| Compound | Space group | Method | Result |
|---|---|---|---|
| cubic MgCo4Zn | F-43m, #216 | r2SCAN | computed band gap 0.00 eV |
| LiTaO2 | P63/mmc | HSE06, on the structure from r2SCAN | HSE06 electronic dielectric constant 7.18 |